tetragonal beryllium copper tin telluride BeCu₂SnTe₄ (space group #82) by PBEsol -> c44 34.02 GPa, ν_H 0.302, polycrystalline longitudinal elastic wave velocity v_l 3.866 km s⁻¹, v_t (polycrystal) 2.061 km s⁻¹, Debye temperature from elastic constants 230.3 K
solid hydrogen peroxide (HO) (space group #92), +2.4% equibiaxial strain in (110), other strain components zero by r2SCAN+D3(BJ) (remark: without LO-TO splitting) -> highest-frequency Γ mode without LO–TO splitting 3381 cm-1